With DFT-HSE06, we obtain for a $\mathrm{Al_{Si}}$-$\mathrm{Ga_{Si}}$ pair in diamond cubic Si (M$_{tot}$ = 0 μ_B at q = 0, M$_{tot}$ = 1 μ_B at q = -1) an acceptor level (1-/0) above E$_v$ of 0.49 eV and an acceptor level (1-/0) below E$_c$ of 0.65 eV.
Calculations on one Si atom on free-standing graphene with a four-atom hole (one C and its three neighbours) (at the transition state for passing through) with r2SCAN+rVV10 (remark: bonds of the sheet break open) yield a vertical distance from the central plane of the sheet of 0.01 angstrom, a q$_{Bader}$(Si) of 1.86 e, a magnetic moment in the PAW sphere of Si of 0.39 Bohr magnetons, a minimum guest-to-sheet silicon–carbon distance r$_{min}$ of 1.73 angstrom, a greatest distance by which a membrane atom is displaced of 0.48 angstrom and a sheet deformation energy of 2.11 eV.
With rev-vdW-DF2//r2SCAN+rVV10, we obtain for the etch step (*O)3Si(OCH3) + HF(g) + H2O(g) → (*O)2SiF(OCH3) + *OH + H2O(g) (HF breaking the Si-O back bond, with H2O as the proton's relay) on hydroxylated α-cristobalite SiO$_2$(101) (4.9 OH/nm², single silanols) (simulation cell of 1.63 nm²) (remark: r2SCAN+rVV10 missed its lab check on barriers; the product is barely a minimum) a backward activation energy E$_a$,b (adsorbed products as reference) of -0.02 eV.
With r2SCAN on HSE06 geometries, we obtain for the point defect $\mathrm{Ni_{B}}$ in cubic BN (charge -1, spin 1, about Cs symmetry, nucleus: Ni with 4 N at 1.81 to 1.82 Å, part of the defect and with the most spin) (remark: not checked against measurements) a NQCC of ⁶¹Ni of -57.8 MHz.
With rev-vdW-DF2 with HSE06 band edges, we obtain for interstitial Ti in BiSbTe3 (P2/m) (an ordered alloy, with the pure elements as reservoirs) (remark: an unsure finite-size correction; a lower state may be missing; not checked against measurements) an E$_{form}$ (E$_F$ at midgap) of 0.06 eV and a favoured charge state with the Fermi energy at the middle of the band gap of 3 e.
With r2SCAN+rVV10, we obtain for Cl-adsorbed diamond(100) (θ = 7.9 Cl/nm², clean starting surface: 2×1, symmetric dimers) (surface area of 1.01 nm² per cell) (remark: from a provisional projection; r2SCAN+rVV10's magnetism here may be an artefact) an ICOHP_avg,before of retained C–C back bonds for surface C that ends up bonded to 1 added Cl of -12.84 eV and a post-modification mean ICOHP of surviving C-C back bonds at surface C bonded to 1 added Cl of -10.03 eV.
With DD-PBE0 on HSE06 geometries, we obtain for Be on Ga's site next to Fe on Ga's site in wurtzite GaN (P63mc) (charge -1, spin 5/2, about C1 symmetry, nucleus: N with 3 Ga at 1.94 to 1.95 Å and 1 Fe at 1.98 Å, 1.98 Å from the atom with the most spin) an isotropic ¹⁴N hfcc of 5.00 MHz, a ¹⁴N dipolar HFCC A$_{dip}$ (A∥ = A$_{iso}$ + 2A_dip) of 0.98 MHz, a ¹⁴N NQCC of -0.79 MHz and a Voronoi spin population of the atom of 0.167 electrons.
With RPBE, we obtain for zinc diffusion in bulk face-centered cubic rhodium (remark: the same calculation in r2SCAN missed its lab check) an energy of substitutional Zn above the most favourable Zn configuration there of 0.00 eV and a relative energy of the substitutional Zn–vacancy pair on Rh sites, referenced to the most stable Zn state there of 1.65 eV.
Calculations on gaseous WOCl4(thf) (name: tetrachlorooxo(tetrahydrofuran)tungsten) with binary-encounter-Bethe (BEB) theory on G0W0 levels//ωB97X-D3(BJ) (remark: not checked against measurements) yield a σ$_{ion}$ (total, electron impact, 12 eV) of 0.597 Å², a σ$_{ion}$ (total, electron impact, 15 eV) of 4.03 Å², a σ$_{ion}$ (total, electron impact, 20 eV) of 11.4 Å², a σ$_{ion}$ (total, electron impact, 30 eV) of 21.8 Å², a σ$_{ion}$ (total, electron impact, 50 eV) of 30.3 Å² and a σ$_{ion}$ (total, electron impact, 70 eV) of 32.1 Å².
Calculations on the point defect $\mathrm{Sn_{Al}}$ in ScAl (#221) with PBEsol on r2SCAN geometries (remark: not checked against measurements) yield a defect formation energy of dissolved Sn, chemical potentials fixed by bulk Sn and bulk Al of 0.01 eV.
With HSE06 on r2SCAN geometries, we obtain for an O atom (bonded to 3 In; to 4 In without the defect; 3.59 Å from the defect) at an O vacancy (charge 0; the missing O was bonded to 1 In and 2 Ga; nearest metals In at 1.7 Å, Ga at 1.8 Å, Ga at 2.8 Å, Ga at 3.1 Å and In at 3.3 Å) in amorphous In-Ga oxide (In:Ga = 1:2) (remark: such values missed their lab check; a learned potential made the glass; includes a lasting rearrangement of the glass) a ¹⁷O quadrupolar coupling constant C_Q of 4.78 MHz.
Calculations on rock salt-type GaN:Mg,Mo (12.5% Mg, 4.17% Mo, relative to all cations) (fully relaxed Ga$_{40}$Mg$_6$Mo$_2$N$_{48}$ supercell, one special quasi-random structure) with DFT-r2SCAN (remark: not checked against measurements) yield a lattice constant a of 4.250 angstrom.
With optB86b-vdW on r2SCAN geometries, we obtain for dissolved Na in IrSi (Pnma) (rich limits set by the pure elements or spontaneous vacancies, ignoring other compounds) (remark: not checked against measurements) an equilibrium activation energy for diffusion by the interstitial mechanism, relative to its most stable site (Ir-rich limit) of 2.65 eV and an equilibrium activation energy for diffusion by the interstitial mechanism, relative to its most stable site (Si-rich limit) of 3.94 eV.
Calculations on Hf(NH2)Cp2Cl2 adsorbed on Hf/N-terminated HfN(100) with rev-vdW-DF2 (remark: an adsorbate's ring lies on the surface, and has nearly left its metal) yield a q$_{Bader}$(ads) of -2.00 e, a ΔΦ (after minus before adsorption) at one adsorbate per 1.54 nm² of 0.07 eV and a highest harmonic wavenumber of the adsorbate of 3371 cm^-1.
Calculations on a Ge atom (bonded to 2 Ge at 2.45 to 2.46 Å and 1 Si at 2.52 Å; 2.1 Å from the defect's centre; 6.3 Å into the Si0.5Ge0.5 from the interface) at a Ge vacancy (charge 0; 7.8 Å into the Si0.5Ge0.5 from the interface) in a stack of fully strained Si$_{0.5}$Ge$_{0.5}$ on Si(001) with HSE06 ΔSCF (remark: atoms' shifts narrowly missed their lab check; one small model of the interface) yield a ΔE$_B$(Ge 2p) relative to the same atom in the defect-free system of -0.06 eV.
Calculations on a $\mathrm{Ge_{Si}}$-$\mathrm{Hf_{Si}}$ pair in β-Si$_3$N$_4$ (#176) (charge -1, spin 1/2, about C1 symmetry, nucleus: Hf with 5 N at 2.00 to 2.66 Å, part of the defect and with the most spin) with PBEsol on HSE06 geometries (remark: hardly checked against measurements for such a metal; this charge is never the stable one; the orbital term is left out, and may be large; the isotropic part lacks core polarization) yield a Hf-177 isotropic HFCC of 37.2 MHz and an axial part (A∥ − A$_{iso}$)/2 of the ¹⁷⁷Hf hyperfine tensor of 15.6 MHz.